Simulation summary

r²SCAN predicts that the complex formed by a nitrogen dopant on an oxygen site and a magnesium dopant on a hafnium site in monoclinic HfO2 has a metastable transition level ε(0/-1) measured from the VBM of 1.86 eV, a metastable transition level ε(-1/-2) measured from the VBM of 1.55 eV and a metastable transition level ε(-2/-3) measured from the VBM of 1.84 eV.